According to r²SCAN+rVV10, Sr2YAlO5 (C2/m, #12) has a formation energy per atom of -3.44 eV/atom.

At the r²SCAN+rVV10 level, Zn4As2Se (P4/mmm, #123) shows a V/N of 24.4 Å3/atom.

At the r2SCAN level, BaSbTe3(0 1 0) (P212121, #19) shows a surface energy γ of 0.30 J m⁻².

According to r2SCAN, Be4BN (I41/amd) has a crystallographic density Dx of 2.36 g/cm³ and a cohesion energy of 4.70 eV/atom.

According to r²SCAN+U, YFeSc2O6 (P21, #4) has a maximum local moment m_max of 3.99 μB, a saturation magnetisation μ_0M_s of 0.00 T and an energy of the lowest non-ferromagnetic order relative to the ferromagnetic state of -4 meV per magnetic atom.

According to r2SCAN, TmCrGe (Pnma, #62) (remark: 4f moments left out) has a net magnetic moment μ of 0.00 μ_B/atom.

At the LDA+U level, LiFe2NbO6 (Pbcn, #60) shows a spin-spiral twist rate from the generalised Bloch theorem of 154 ° per nm.

According to r²SCAN+U, MgMn2MoO6 (Pna21, #33) has a maximum local moment m_max of 4.12 μB, a saturation magnetisation μ_0M_s of 0.00 T and an energy of the lowest non-ferromagnetic order relative to the ferromagnetic state of -18.6 meV per magnetic atom.

According to r²SCAN+U, CuCr2O4 (I41/amd) has a shear modulus G of 83 GPa and an E of 216 GPa.

At the r²SCAN+U+rVV10 level, Fe7Sb10O18Br8 (P-1, #2) (remark: the magnetic order is undecided) shows a net magnetic moment μ of 0.28 μ_B/atom.

At the r²SCAN+rVV10 level, Sb2As2Se3(10-17) (R-3m, #166) shows a surface energy γ of 0.44 J m⁻².

According to r²SCAN+rVV10, ZnSn2As2 (I41/amd, #141) has a V/N of 27.0 Å3/atom.

According to r2SCAN, CeMnSe3 (Pnma) has a formation energy per atom of -1.51 eV/atom.

At the r²SCAN+rVV10 level, Cs2SnI4 (Cmce) shows a crystallographic density Dx of 4.17 g/cm³, an energy relative to the most stable decomposition products of 31 meV/atom and a cohesion energy of 2.80 eV/atom.

At the rev-vdW-DF2 level, La3CuS5 (P63cm, #185) shows a net magnetic moment μ of 0.00 μ_B/atom.

At the r2SCAN level, Li2AgSiO4 (C2/c) shows a crystallographic density Dx of 4.00 g/cm³, an energy relative to the most stable decomposition products of 33 meV/atom and a cohesion energy of 4.81 eV/atom.